{"formula": "Nb3TaO10", "sg": "P1", "xc": "M06-HF", "theoretical widest gap near the Fermi level [eV]": 10.83, "theoretical gap between filled and empty levels [eV]": 10.83}
{"formula": "CaF2", "sg": "Fm-3m", "case": "Nb substituting for Ca, 7.69% Nb", "xc": "HSE", "theoretical widest gap near the Fermi level [eV]": 6.730, "measured": "undoped CaF2 (Fm-3m): band gap = 11.8 eV (indirect)"}
{"formula": "Zn3CdTe4", "sg": "Pmm2", "xc": "CAM-B3LYP", "theoretical widest gap near the Fermi level [eV]": 4.492, "theoretical gap between filled and empty levels [eV]": 4.492}
{"formula": "ScZrTaO6", "sg": "P42nm", "case": "neutral Ta vacancy, 36-atom cell", "xc": "HSE", "theoretical widest gap near the Fermi level [eV]": 2.166, "theoretical gap between filled and empty levels [eV]": 1.834, "net spin moment of the cell [μB]": 5, "largest spin moment on one atom [μB]": 1.052}